Simulation summary

- theta-alumina, Hf–vacancy complex (Hf$_\text{Al}$–V$_\text{O}$): r2SCAN (remark: at or just beyond a band edge in HSE06) (−1/−3) transition level above the valence band 5.89 eV
- anatase (titanium dioxide), F interstitial: r²SCAN with HSE06 band edges (+3/+2) triple donor level above the valence band 0.33 eV
- lead zirconium titanium oxide (Pb$_{3}$ZrTi$_{2}$O$_{9}$) in Pmm2, vacancy on the Ti sublattice: HSE06 (0/−4) transition level above the valence band 0.70 eV, (0/−4) transition level below the conduction band 2.69 eV
- Zr(HPO4)2·H2O in P21/c, H vacancy, site 4e at 0.31 0.72 0.83: HSE06 (remark: further charges may be stable; The perfect crystal gains by a distortion that a defect or a carrier set off in another calculation, so it is probably unstable at 0 K, and these numbers are for the undistorted form) (+1/−1) transition level above the valence band 1.61 eV, (+1/−1) transition level below the conduction band 5.22 eV